MACE-MPA-0 (machine-learned potential) predicts that the cadmium mercury zinc selenide Cd2HgZn2Se5 [R3m] has a lowest optical phonon frequency at Γ (imaginary shown as negative) of 20.63 cm-1.

PET-OMat-S (machine-learned potential) gives the Pd-Au-Zn compound Pd4AuZn5 [P4/mmm] a lowest optical phonon frequency at Γ (imaginary shown as negative) of 40.55 cm-1.

DFT (PBEsol) predicts that the barium indium antimonide BaInSb [Pnma] has a lowest optical phonon frequency at Γ (imaginary shown as negative) of 24.78 cm-1.

PET-OMAD-S (machine-learned potential) gives the Sr-Au-Al compound Sr2Au3Al6 [P-62m] a lowest optical phonon frequency at Γ (imaginary shown as negative) of 63.45 cm-1.

MACE-MPA-0 (machine-learned potential) predicts that the yttrium aluminum oxide Y4Al2O [I4/mmm] has a lowest optical phonon frequency at Γ (imaginary shown as negative) of 78.39 cm-1.

PET-OMat-S (machine-learned potential) predicts that SrAu2Ge2 [P4/nmm] has a lowest optical phonon frequency at Γ (imaginary shown as negative) of 22.21 cm-1.

DFT (PBEsol) gives BaOsCoO6 [P312] a lowest optical phonon frequency at Γ (imaginary shown as negative) of 85.60 cm-1.

DFT (r2SCAN) predicts that TiTa4Mn5 [P4/mmm] has a lowest optical phonon frequency at Γ (imaginary shown as negative) of 51.72 cm-1.